Computed values

We ran r²SCAN on EuAuAs (space group P63/mmc) and found that its volume is 24 Å³/atom.

When TiFe₂Si (space group Fm3̄m, cubic) is calculated with vdW-DF2, the volume is 12 Å³/atom.